{"formula": "a 5-atom Co cluster on bare AlN(10-10)", "case": "lowest flat-lying form", "xc": "r2SCAN+rVV10", "remark": "the program warned about an electronic state", "shortest Co-Co distance within the cluster [Å]": 2.13, "shortest distance to a surface N atom [Å]": 1.86, "net Bader charge on the cluster [e]": -0.14, "net Hirshfeld spin moment on the cluster [μB]": 9.7, "adhesion energy against the free cluster frozen in this shape (positive if bound) [eV]": 9.56}
{"formula": "N on the O site near the interface of SiO2 on Si3N4", "case": "interface 2, depth 0.3 Å into a-SiO2, 2 silicon neighbors", "xc": "HSE06", "remark": "one site in one model; one charge is only metastable; this method missed its lab check", "transition level above valence band of amorphous Si3N4 (+1/0) [eV]": -1.12, "transition level below conduction band of amorphous Si3N4 (+1/0) [eV]": 5.56, "transition level above valence band of amorphous SiO2 (+1/0) [eV]": 1.21, "transition level below conduction band of amorphous SiO2 (+1/0) [eV]": 6.26}
{"formula": "α-cristobalite SiO2(101) with 4.9 Cl per nm²", "case": "etch step (*O)3SiCl + HF(g) + H2O(g) → (*O)2SiClF + *OH + H2O(g) (HF breaking the Si-O back bond, with H2O as the proton's relay), 1.63 nm² cell", "xc": "HSE06-D3(BJ)//r2SCAN+rVV10", "remark": "r2SCAN+rVV10 missed its lab check on barriers", "activation barrier (from the adsorbed state) [eV]": 1.01, "transition-state energy (relative to the separated reactants) [eV]": 0.30}
{"formula": "O vacancy near the o-HfO2(100)/a-SiO2 interface", "case": "interface 2, depth 3.3 Å into a-SiO2, 2 silicon neighbors", "xc": "HSE06", "remark": "one site in one model", "net spin moment (charge state 0) [μB]": 0.00, "shortest distance across the vacancy, Si-Si (charge state 0) [Å]": 2.41}
{"formula": "beta-Si3N4", "case": "N vacancy neighboring substitutional B on the Si site (V_N–B_Si), at the N site with 3 Si neighbors (average distance 1.73 Å), spin moment 0 μB in the +2 charge state and 1 μB in the +1 charge state", "xc": "HSE06", "remark": "one charge is never the lowest (negative U); such values missed their lab check", "relaxation energy (charge +2, from the geometry of charge +1) [eV]": 1.93, "Huang Rhys factor (charge +2, from the geometry of charge +1)": 63, "effective phonon energy (charge +2, along the +2/+1 configuration coordinate) [meV]": 28, "relaxation energy (charge +1, from the geometry of charge +2) [eV]": 2.27, "Huang Rhys factor (charge +1, from the geometry of charge +2)": 58, "effective phonon energy (charge +1, along the +2/+1 configuration coordinate) [meV]": 37}
{"formula": "Ge-Si bond breaking by HF(aq) in SiGe modeled as a Ge(OH)F2-SiH3 cluster", "case": "3 additional explicit water molecules, 1 M etchant, associative mechanism", "xc": "LC-ωPBE-D3(BJ)/SMD//B3LYP-D4", "remark": "this method missed its lab check; ωB97M-V's barriers for Ge and SiGe are far above those from measured etch rates", "Gibbs energy barrier at 25 °C (largest rise from the reactants or any minimum reached first) [kJ/mol]": 194.6, "log10 of the Eyring rate per bond in s⁻¹ (25 °C, 1 mol/L of etchant)": -21.3}
{"formula": "titanium silicide TiSi", "sg": "No. 62", "case": "vanadium diffusing by the vacancy mechanism, Ti-site substitution plus Ti vacancy, b < c < a cell convention", "xc": "RPBE on r2SCAN geometries", "remark": "not checked against measurements; activation energies built on it missed their lab check", "migration barrier (along [010]) [eV]": 3.20, "upper bound on the migration barrier (in all three dimensions) [eV]": 3.36, "top of the highest hop in which the guest moves (above the lowest guest-vacancy pair) [eV]": 3.20}
{"formula": "intermetallic Os2Al3", "sg": "No. 139", "case": "substrate-free layer, 0.36 nm thick, parallel to the (101) plane, 6-layer slab, Al-terminated on both sides, outermost Al–Al interlayer spacing 0.59 Å before relaxation, transport along [010] at 300 K", "xc": "r2SCAN", "remark": "not checked against measurements", "ballistic conductance per width [G₀/nm]": 2.72, "ballistic conductance per cross-sectional area [×10¹⁵ S/m²]": 0.579, "ratio to the bulk's ballistic conductance per area": 1.08, "ratio to the bulk's conductivity (at the same constant relaxation time)": 0.593}
{"formula": "sapphire (Al2O3)", "case": "substitutional N on the O site (N_O), overall spin moment 1 μB when the defect charge is +4, 0 μB when it is +3", "xc": "HSE06", "remark": "it has rearranged away from the named sites; the same atoms are lower as another defect; an unsure charge correction; such values missed their lab check", "effective phonon energy (charge +4, along the +4/+3 configuration coordinate) [meV]": 59, "relaxation energy (charge +3, from the geometry of charge +4) [eV]": 1.86, "Huang Rhys factor (charge +3, from the geometry of charge +4)": 28, "effective phonon energy (charge +3, along the +4/+3 configuration coordinate) [meV]": 60, "emission width at 0 K (electron capture at charge +4) [eV]": 0.85}
{"formula": "solution-phase reaction NH2OH + SiH2(OH)(AsH2) → SiH2(OH)(ONH2) + AsH3 (solvent: water)", "case": "1 mol dm⁻³ in pure water, undissociated forms, no explicit solvent", "xc": "LC-ωPBE-D3(BJ)/SMD//B3LYP-D4", "remark": "checked against only a few measurements", "Gibbs energy of reaction at 25 °C [kJ/mol]": -61.8}
{"formula": "m-ZrO2", "case": "substitutional Sr on the Zr site neighboring substitutional N on the O site (Sr_Zr–N_O), charge +3, at a 3-fold site of O, C1 symmetry, atom: the defect's N, with 2 O, 2 Zr and 1 Sr as neighbours", "xc": "r2SCAN", "single-atom (Einstein) wavenumber (stiffest axis, with all other atoms held) [cm-1]": 1017, "single-atom (Einstein) wavenumber (middle axis, with all other atoms held) [cm-1]": 942, "single-atom (Einstein) wavenumber (softest axis, with all other atoms held) [cm-1]": 430}
{"formula": "Ru(0001) with a (2×2) O adlayer at quarter-monolayer coverage in hcp hollows", "case": "band of the bend of CH bonded to two C and Ru (mixed with the C-C stretch of CH bonded to two C and Ru; the 5th highest in wavenumber of 7 such; 2 modes per cell) at the reacting site after the step RuCp2 → Ru(C5H5)* + C5H5*, computational cell 1.0 nm² in area", "xc": "rev-vdW-DF2", "remark": "not checked against measurements; another conformer than in r2SCAN+rVV10; the product may have lower forms", "infrared intensity (per cell, field normal to the surface) [km/mol]": 0.0}